{"formula": "Li2Cu5S5", "sg": "C2, no. 5", "case": "wavelength: 633, thickness: 10", "xc": "DFT (PBEsol)", "a*": 30, "CIELAB yellow-blue coordinate b*": -11, "metric chroma (C*)": 32, "flat-surface solar absorptance [%]": 45, "visible light transmittance of a film 10 nm thick [%]": 93, "photon-energy span of the hyperbolic band [eV]": 0.00}
{"formula": "AlTi2O4", "sg": "Fd-3m, no. 227", "case": "wavelength: 633, thickness: 10", "xc": "DFT (PBEsol)", "a*": -9, "CIELAB yellow-blue coordinate b*": 57, "metric chroma (C*)": 57, "flat-surface solar absorptance [%]": 42, "visible light transmittance of a film 10 nm thick [%]": 81, "photon-energy span of the hyperbolic band [eV]": 0.00}
{"formula": "Mo3O6F2", "sg": "P2/m, no. 10", "case": "wavelength: 555, thickness: 200", "xc": "r2SCAN meta-GGA", "a*": 26, "CIELAB yellow-blue coordinate b*": -3, "metric chroma (C*)": 27, "flat-surface solar absorptance [%]": 60, "visible light transmittance of a film 200 nm thick [%]": 23, "photon-energy span of the hyperbolic band [eV]": 1.28}
{"formula": "Cs7Rb2AuO", "sg": "Cmcm, no. 63", "case": "wavelength: 633, thickness: 10", "xc": "r2SCAN meta-GGA", "a*": 12, "CIELAB yellow-blue coordinate b*": 43, "metric chroma (C*)": 45, "flat-surface solar absorptance [%]": 59, "visible light transmittance of a film 10 nm thick [%]": 90, "photon-energy span of the hyperbolic band [eV]": 0.00}
{"formula": "Cs2HgSbCl6", "sg": "Fm-3m, no. 225", "case": "wavelength: 633, thickness: 10", "xc": "r2SCAN+rVV10", "a*": -14, "CIELAB yellow-blue coordinate b*": -10, "metric chroma (C*)": 17, "flat-surface solar absorptance [%]": 77, "visible light transmittance of a film 10 nm thick [%]": 81, "photon-energy span of the hyperbolic band [eV]": 0.00}
{"formula": "SrCaVMoO6", "sg": "P2_1, no. 4", "case": "wavelength: 633, thickness: 10", "xc": "r2SCAN meta-GGA", "a*": 64, "CIELAB yellow-blue coordinate b*": -1, "metric chroma (C*)": 64, "flat-surface solar absorptance [%]": 47, "visible light transmittance of a film 10 nm thick [%]": 98, "photon-energy span of the hyperbolic band [eV]": 0.04}
{"formula": "3R-TaS2", "sg": "R3m, no. 160", "case": "wavelength: 633, thickness: 10", "xc": "r2SCAN meta-GGA", "a*": 3, "CIELAB yellow-blue coordinate b*": -8, "metric chroma (C*)": 8, "flat-surface solar absorptance [%]": 70, "visible light transmittance of a film 10 nm thick [%]": 72, "photon-energy span of the hyperbolic band [eV]": 0.74}
{"formula": "MgZr2N3", "sg": "C2/c, no. 15", "case": "wavelength: 555, thickness: 200", "xc": "DFT (PBEsol)", "a*": -6, "CIELAB yellow-blue coordinate b*": -20, "metric chroma (C*)": 21, "flat-surface solar absorptance [%]": 52, "visible light transmittance of a film 200 nm thick [%]": 8, "photon-energy span of the hyperbolic band [eV]": 0.26}
{"formula": "AlCrZr12N16", "sg": "P4/mmm, no. 123", "case": "wavelength: 555, thickness: 200", "xc": "DFT (PBEsol)", "a*": 3, "CIELAB yellow-blue coordinate b*": -17, "metric chroma (C*)": 17, "flat-surface solar absorptance [%]": 50, "visible light transmittance of a film 200 nm thick [%]": 5, "photon-energy span of the hyperbolic band [eV]": 0.00}
{"formula": "Li19Cu2Zn3Si8", "sg": "P-4", "case": "wavelength: 633, thickness: 10", "xc": "DFT (PBEsol)", "a*": -11, "CIELAB yellow-blue coordinate b*": -18, "metric chroma (C*)": 21, "flat-surface solar absorptance [%]": 42, "visible light transmittance of a film 10 nm thick [%]": 55, "photon-energy span of the hyperbolic band [eV]": 0.00}
{"formula": "Ba3FeWMoO9", "sg": "P4mm", "case": "wavelength: 555, thickness: 200", "xc": "r2SCAN meta-GGA", "a*": 8, "CIELAB yellow-blue coordinate b*": 16, "metric chroma (C*)": 18, "flat-surface solar absorptance [%]": 67, "visible light transmittance of a film 200 nm thick [%]": 3, "photon-energy span of the hyperbolic band [eV]": 0.47}
{"formula": "LiCuMn5Te8", "sg": "P-42m, no. 111", "case": "wavelength: 633, thickness: 10", "xc": "r2SCAN meta-GGA", "a*": -6, "CIELAB yellow-blue coordinate b*": -17, "metric chroma (C*)": 18, "flat-surface solar absorptance [%]": 62, "visible light transmittance of a film 10 nm thick [%]": 84, "photon-energy span of the hyperbolic band [eV]": 0.00}
{"formula": "CsBa5Ta4Nb2O18", "sg": "Pmmm, no. 47", "case": "wavelength: 633, thickness: 10", "xc": "DFT (PBEsol)", "a*": 51, "CIELAB yellow-blue coordinate b*": 0.0, "metric chroma (C*)": 51, "flat-surface solar absorptance [%]": 44, "visible light transmittance of a film 10 nm thick [%]": 95, "photon-energy span of the hyperbolic band [eV]": 0.00}
{"formula": "Cu15Zn8GeS24", "sg": "P3m1, no. 156", "case": "wavelength: 555, thickness: 200", "xc": "r2SCAN meta-GGA", "a*": 22, "CIELAB yellow-blue coordinate b*": -16, "metric chroma (C*)": 27, "flat-surface solar absorptance [%]": 53, "visible light transmittance of a film 200 nm thick [%]": 18, "photon-energy span of the hyperbolic band [eV]": 0.00}
{"formula": "Mg12Ti3CO13N", "sg": "P3m1, no. 156", "case": "wavelength: 555, thickness: 200", "xc": "r2SCAN meta-GGA", "a*": 15, "CIELAB yellow-blue coordinate b*": 25, "metric chroma (C*)": 29, "flat-surface solar absorptance [%]": 71, "visible light transmittance of a film 200 nm thick [%]": 7, "photon-energy span of the hyperbolic band [eV]": 0.44}
{"formula": "Na2TlW2Mo2O12", "sg": "P42/nnm", "case": "wavelength: 555, thickness: 200", "xc": "DFT (PBEsol)", "a*": 14, "CIELAB yellow-blue coordinate b*": -14, "metric chroma (C*)": 20, "flat-surface solar absorptance [%]": 51, "visible light transmittance of a film 200 nm thick [%]": 10, "photon-energy span of the hyperbolic band [eV]": 0.00}